Within PBEsol ΔSCF on r²SCAN+rVV10 geometries, a C atom (in C9H17N2O3Zr; bonded to H, 2 C and Zr; C-C 1.42 to 1.49 Å, C-Zr 2.43 Å; one of 2 alike) of the adsorbed product of the step O-Zr(C5H5)(NMe2)2* + O3 → O-Zr(NMe2)2(C5H5O3)* (earlier: ZrCp(NMe2)3 binds at O-H and loses NMe2 as HNMe2) on α-cristobalite SiO2(101) with 4.9 single silanols per nm² (coverage 0.61 per nm²) (remark: not checked against measurements; the product may have lower forms) is found to have a C 1s CLS vs. gaseous ZrCp(NMe2)3 (C bonded to H, 2 C and Zr) of 0.04 eV.
Within r²SCAN ΔSCF on r²SCAN+rVV10 geometries, a C atom (in C2H5; bonded to 3 H and C) of reacted GaEt3 (split into C4H10Ga (on O) and C2H5 (on Zn)) on ZnO(0001) (wurtzite, hydroxylated, 5.6 bridging OH/nm²) (at a coverage of 0.92/nm²) (remark: not checked against measurements; the slab has an unscreened polarization field; other products may be lower) is found to have a C 1s XPS chemical shift vs. C bonded to 3 H and one C in gaseous TEGa of -2.76 eV, an initial-state part of the C 1s shift (relative to C bonded to 3 H and C in gaseous GaEt3) of -1.27 eV and a final-state (screening) component of the C 1s core-level shift relative to C bonded to 3 H and one C neighbour in gaseous triethylgallium of -1.49 eV.